Simulation summary

formula, space group, theory, remark, formation energy [eV/atom]
Au5NiAs, P4/mmm, optB88-vdW, doubtful: it includes the strain energy of another functional's geometry, 0.2
Sc4CoCu2Ga, R-3m, r2SCAN+rVV10, -, -0.4
TiRuFeGe, F-43m, SCAN+rVV10, -, -0.7
ScTaCoZn, P4mm, r²SCAN, -, -0.1
BeZnSiGeAs4, P1, r²SCAN, -, -0.3
Zr2Fe2In, P4/mbm, r²SCAN, doubtful, -0.2
Fe2CoNi, P-6m2, MACE-MPA-0 (machine-learned potential), -, 0.0
LiIr2AuO6, R3, PBEsol, -, -0.7
TaW5Mo, Fmm2, optB88-vdW, doubtful: it includes the strain energy of another functional's geometry, 0.0
Mg3BN3, P4/mmm, RPA@r2SCAN, doubtful: it includes the strain energy of another functional's geometry, -1.0
Sc3WHf3N8, R-3m, BLYP, doubtful: it includes the strain energy of another functional's geometry, -1.8
Sc4SnAsTe2, P2/m, MACE-MPA-0 (machine-learned potential), -, -1.1